DFT results

Compound & Space group & System & Functional & Remark & Result \\
\hline
interstitial O near the interface of SiO$_{2}$ on the polar faces of Al$_{0.25}$Ga$_{0.75}$N & - & 2.4 Å into the Al0.25Ga0.75N from interface 2, the N face, (000-1), of Al0.25Ga0.75N against SiO2, bonded to 2 Al + 2 Ga at charge +2, bonded to 2 Al + 1 Ga at charge -2 & TASK & one site in one model; includes a wider rearrangement of the stack; not converged with the cell's size; an unsure charge correction; the same calculation in HSE06 missed its lab check & transition level above valence band of Al0.25Ga0.75N (0/-2) 1.75 eV \\
cluster of 3 Sn atoms on a single layer of 1T-PtSe$_{2}$ & - & lowest-energy geometry found, no chemical reaction with the support & r2SCAN+rVV10 & this method missed its lab check & binding energy per atom against isolated adatoms (positive if bound) 0.87 eV; energy to detach one atom as an isolated adatom 1.54 eV; binding energy per atom against free atoms (positive if bound) 2.50 eV \\
dinickel silicide & Pnma & interstitial B (B$_{i}$) diffusion, at the energy maximum along the (100) in-plane migration path, 4 Ni and 2 Si around B & r2SCAN meta-GGA & - & vibrational energy ħω of B in the fixed host (lower of two modes across the path) 72 meV; vibrational energy ħω of B in the fixed host (higher of two modes across the path) 109 meV \\
Si–O bond scission in Si(OH)$_{2}$F-OSi(OH)$_{3}$, a molecular model of SiO$_{2}$, via acidic hydrolysis with H$_{3}$O⁺ in water & - & 2 extra explicit H2O, [etchant] = 1 M, associative pathway & ωB97M-V/SMD//B3LYP-D4 & this method missed its lab check; probably too high, as the hydronium must stay beside the bond & Gibbs energy barrier at 25 °C (largest rise from the reactants or any minimum reached first) 83.0 kJ/mol; log10 of the Eyring rate per bond in s⁻¹ (25 °C, 1 mol/L of etchant) -1.7; log10 of the second-order Eyring rate constant per bond in L mol⁻¹ s⁻¹ (25 °C, dilute limit) -1.7 \\
ZnTe & F-43m & Sb on Zn's site, net spin 1 μB at charge 0 and 0 μB at charge -1 & r2SCAN meta-GGA & such values missed their lab check & relaxation energy (charge 0, from the geometry of charge -1) 0.67 eV; relaxation energy (charge -1, from the geometry of charge 0) 0.50 eV \\
wurtzite AlN & P63mc & Na on Al's site, charge 0, spin 1, about Cs symmetry, nucleus: Al with 4 N at 1.87 to 1.91 Å, 1.91 Å from the atom with the most spin, mean of 2 alike & PBEsol on HSE06 geometries & - & quadrupole coupling eQVzz/h of ²⁷Al 5.14 MHz; net spin on the atom (in its Voronoi cell) 0.002 electrons \\
beta-gallium oxide & - & V$_{O}$-C$_{O}$, 4-fold Ga-coordinated O site (mean distance 2.01 Å) and 3-fold Ga-coordinated O site (mean distance 1.87 Å), total magnetic moment 1 μB for q = -1 and 0 μB for q = -2, metastable configuration for q = -1 & HSE06 hybrid DFT & one charge is never the lowest (negative U); the host also self-traps holes; such energies were too low in their lab check & vertical emission energy if radiative (hole capture at charge -2) 2.03 eV \\
fluorine–oxygen-vacancy complex in the vicinity of the Si(001)–Si$_{4}$O$_{5}$N$_{2}$ interface & - & in the silicon, 0.6 Å away from interface 2 & HSE06 hybrid DFT & one site in one model & net spin moment (charge state +1) 0.00 μB; length of the F atom's shortest bond, to Si (charge state +1) 1.598 Å; intrinsic atomic orbital (IAO) charge of the F atom (charge state +1) -0.53 e \\
alpha-quartz germanium dioxide & P3$_{1}$21 & P$_{Ge}$ defect, charge +1, C2 symmetry, local vibrational mode: the 6th highest of 9, in a phonon gap & r2SCAN meta-GGA & may lie within the host's longitudinal optical band & share of the mode's kinetic energy (on a nearby Ge, the lower in share of 2 such) 0.04; angle of the motion from the c axis (for the defect's P) 5 degrees \\
m-hafnium oxide & - & Mn$_{Hf}$ defect, defects with charge -2 and 5 unpaired electrons, no phonon scattering by free carriers, mean over crystal directions & PBEsol (partly with r2SCAN force constants) + T-matrix and Boltzmann transport & the same calculation in r2SCAN missed its lab check on dopants that give free carriers; the defect's scattering is probably a little low; leaves out scattering by the defect's spin or reorientation; the host's anharmonic force constants fit less well than usual & lattice thermal conductivity at 300 K (1e17 defects/cm³) 13.1 W/(m K); lattice thermal conductivity at 300 K (1e18 defects/cm³) 13.1 W/(m K); lattice thermal conductivity at 300 K (1e19 defects/cm³) 12.9 W/(m K); lattice thermal conductivity at 300 K (1e20 defects/cm³) 11.3 W/(m K); lattice thermal conductivity at 300 K (1e21 defects/cm³) 6.33 W/(m K) \\
N vacancy plus F close to the interface between Al$_{2}$O$_{3}$ and the (0001) face of GaN & - & at a depth of 4.1 Å in GaN, measured from interface 1 between its Ga face (0001) and Al$_{2}$O$_{3}$ & HISS & one site in one model; a metastable level in HSE06; the same calculation in HSE06 missed its lab check & transition level above valence band of GaN (+2/+1) 3.26 eV; transition level above valence band of GaN (+1/0) 2.90 eV \\
the reaction Mo((CH3)3CN)2(N(CH3)2)2* → Mo((CH3)3CN)2(N(CH3)2)* + N(CH3)2* on Mo(110) precovered with 14.3 Al per nm² & - & 1.75 nm² cell & optB88-vdW//rev-vdW-DF2 & the same calculation in rev-vdW-DF2 missed its lab check on clean surfaces' barriers & activation barrier from the adsorbed reactant 0.21 eV; energy of the transition state relative to the gas-phase reactant -2.00 eV; energy of the transition state less that on the clean surface, both relative to the gas 2.01 eV \\